We ran r2SCAN on Cu5Au (space group Cmmm) and found that its Re(ε) at 633 nm is -10 and its ε$_{2}$ at 633 nm is 9.1.
We ran r2SCAN+U on B1 Ga1 Ni1 O4 (space group Cmcm) and found that its elastic modulus c$_{44}$ is 92.6 GPa, its elastic modulus c$_{55}$ is 61.7 GPa and its elastic modulus c$_{66}$ is 61.2 GPa.
We ran r2SCAN+rVV10 on PdC$_{6}$N$_{4}$H$_{8}$Cl$_{2}$ (space group P$\bar{1}$) and found that its d$_{NN}$(N–H) is 1.02 Å, its d$_{NN}$(C–H) is 1.08 Å, its d$_{NN}$(C–N) is 1.34 Å, its d$_{NN}$(Pd–N) is 2.02 Å and its d$_{NN}$(Pd–Cl) is 2.32 Å.
We ran r2SCAN on Ga1 Sm3 (space group Pm$\bar{3}$m) and found that its ω$_{p}$ is 4.00 eV, its Fermi velocity v$_{F}$ (rms) is 3.84 ×10⁵ m/s and its ρ$_{0λ}$ product is 12.4 ×10⁻¹⁶ Ω m².
We ran r2SCAN on Sr2Pt4SnSi3 (space group P-4m2) and found that its ω$_{p}$ is 4.67 eV, its Fermi velocity v$_{F}$ (rms) is 6.41 ×10⁵ m/s, its ρ$_{0λ}$ product is 14.9 ×10⁻¹⁶ Ω m², its plasma frequency along the direction where it is lowest is 2.84 eV, its largest principal plasma frequency is 5.36 eV and its ρ$_{0λ}$ along the best axis is 11.1 ×10⁻¹⁶ Ω m².
When Ca1 Ga2 La1 Pt2 (space group P$\bar{3}$m1) is calculated with r2SCAN (remark: metallic, and in good metals electrons carry most of the heat), the Pugh's ductility index (B/G) is 3.49, the P-wave velocity V$_{P}$ is 3.38 km s⁻¹, the transverse acoustic velocity is 1.54 km s⁻¹, the average elastic wave velocity v$_{m}$ is 1.73 km s⁻¹, the Debye temperature (Θ$_{D}$) is 185 K and the glass limit of κ$_{lat}$ is 0.46 W m⁻¹ K⁻¹.
When lithium iron(III) phosphate (space group P2$_{1}$/c) is calculated with r2SCAN+U, the effective mass of electrons along the crystallographic b axis is 49 mₑ.
We ran r2SCAN+U shifted to the HSE06 gap on Nd3Ti3O8Se2 (space group P21/m) and found that its static refractive index n(0) is 2.35, its high-frequency dielectric constant is 5.54, its real refractive index (589 nm) is 2.57, its birefringence in the long-wavelength limit is 0.193, its birefringence at a wavelength of 589 nm is 0.270 and its threshold energy for direct absorption of 1 per micrometer is 1.80 eV.
We ran r2SCAN+rVV10 on Ag1 Ga2 Se4 (space group I$\bar{4}$) and found that its DOS at the Fermi level is 0.75 per eV per atom.
When C$_{17}$H$_{13}$ClO$_{2}$ (space group P2$_{1}$) is calculated with r2SCAN+rVV10, the electron DOS mass m$_{de}$ is 5.8 mₑ, the conduction band effective density of states N$_{c}$ at 300 K is 3.5e+20 cm⁻³, the energy separation to the next conduction band is 0.00 eV, the m$_{h}$ is 4.9 mₑ, the density-of-states mass m$_{d}$* for holes is 4.7 mₑ and the effective density of states in the valence band at 300 K is 2.6e+20 cm⁻³.
When Cu5 Pt3 (space group C2/m) is calculated with r2SCAN, the average Bader charge of Pt is -0.51 e and the average Bader charge of Cu is 0.31 e.
When antimony arsenide (space group C2/m) is calculated with r2SCAN+rVV10, the DOS at the Fermi level is 0.045 per eV per atom.
We ran r2SCAN on MgPt (space group P4/mmm) and found that its resistivity × MFP, worst axis is 16.3 ×10⁻¹⁶ Ω m².
We ran r2SCAN on Ti3Mn2Ga3 (space group P-62m) and found that its volume magnetization μ$_{0M}$ is 0.34 T and its degree of spin polarisation at the Fermi energy is 45 %.
When Bi1 Ga1 Mg14 (space group Amm2) is calculated with r2SCAN, the formation enthalpy is -0.01 eV atom⁻¹.
When Bi3 Fe2 (space group R$\bar{3}$c) is calculated with r2SCAN, the ω$_{p}$ is 2.72 eV, the Fermi velocity v$_{F}$ (rms) is 3.51 ×10⁵ m/s, the ρ$_{0λ}$ product is 25.3 ×10⁻¹⁶ Ω m², the plasma frequency along the direction where it is lowest is 2.63 eV, the largest principal plasma frequency is 2.89 eV and the ρ$_{0λ}$ along the best axis is 22.2 ×10⁻¹⁶ Ω m².
We ran r2SCAN on MgCu2In2 (space group Pmmn) and found that its average Bader charge of Mg is 1.57 e, its average Bader charge of Cu is -0.76 e and its average Bader charge of In is -0.02 e.
When magnesium hexafluoroantimonate (space group P$\bar{1}$) is calculated with r2SCAN+rVV10, the 5s-projected electron count per Sb site in the occupied bands is 0.6, the centroid of the occupied Sb 5s PDOS (E$_{VBM}$ = 0) is -6.98 eV, the 5p-projected electron count per Sb site in the occupied bands is 0.8, the centroid of the occupied Sb 5p PDOS (E$_{VBM}$ = 0) is -3.64 eV, the 2p-projected electron count per F site in the occupied bands is 5.6 and the centroid of the occupied F 2p PDOS (E$_{VBM}$ = 0) is -1.65 eV.
We ran r2SCAN on Ga2 Ni2 Sc1 Y1 (space group P$\bar{3}$m1) and found that its 4d-projected electron count per Y site in the occupied bands is 2.0, its E$_{F}$-referenced center of mass of the occupied Y 4d partial DOS is -2.20 eV, its 3d-projected electron count per Sc site in the occupied bands is 1.9, its E$_{F}$-referenced center of mass of the occupied Sc 3d partial DOS is -2.11 eV, its 3d-projected electron count per Ni site in the occupied bands is 8.8 and its E$_{F}$-referenced center of mass of the occupied Ni 3d partial DOS is -1.80 eV.
We ran r2SCAN+SOC on Rh1 S3 Sb1 (space group Pnma) and found that its VB spin splitting is 0.00 meV, its coefficient α of the SOC-induced valence-band spin splitting is 0.00 eV Å, its CB spin splitting is 0.00 meV and its linear spin-splitting coefficient of the conduction band is 0.00 eV Å.
We ran r2SCAN+U on Mg30 Mn1 O32 V1 (space group P4/mmm) and found that its 3d-projected electron count per Mn site in the occupied bands is 5.2, its centroid of the occupied Mn 3d PDOS (E$_{VBM}$ = 0) is -3.64 eV, its 3d-projected electron count per V site in the occupied bands is 3.6, its centroid of the occupied V 3d PDOS (E$_{VBM}$ = 0) is -1.10 eV, its 2p-projected electron count per O site in the occupied bands is 5.5 and its centroid of the occupied O 2p PDOS (E$_{VBM}$ = 0) is -4.95 eV.
When Sr2Pd4AgGa3 (space group P-4m2) is calculated with r2SCAN, the shear modulus is 16.6 GPa, the elastic modulus (E) is 46.7 GPa, the negative ratio of transverse to axial strain is 0.41, the ρ is 7.52 g/cm3, the modulus of hydrostatic compression is 84.3 GPa and the elastic anisotropy index Aᵁ is 1.2.
We ran r2SCAN+U+rVV10 shifted to the HSE06 gap on Br6 Na2 Ti1 Tl1 (space group P1) and found that its static refractive index n(0) is 1.92, its high-frequency dielectric constant is 3.68, its real refractive index (589 nm) is 2.00, its birefringence in the long-wavelength limit is 0.023, its birefringence at a wavelength of 589 nm is 0.034 and its threshold energy for direct absorption of 1 per micrometer is 2.65 eV.
When Ga5 Si2 Y4 (space group P2/m) is calculated with r2SCAN, the Re(ε) at 633 nm is 1.7 and the ε$_{2}$ at 633 nm is 18.